Compound & System & Theory & Remark & HOMO level of the slab's upper half relative to vacuum [eV] & Conduction band edge of the slab's upper half on the absolute (vacuum) scale [eV] \\
\hline
fluorinated anatase TiO2(101), with 5.2 terminal F and 5.2 bridging F per nm², after replacing 3.4 O per nm² by 2 F each & 1.16 nm² cell & HSE06//r2SCAN+rVV10 & a rebuilt layer, which a real surface needn't reach & -10.62 & -6.61 \\